LiTiIrSn intermetallic (F-43m) | PET-OMAD-S (machine-learned potential) | isotropic aggregate VP 4.715 km/s | isotropic aggregate VS 2.385 km/s | ΘD (elastic) 321.1 K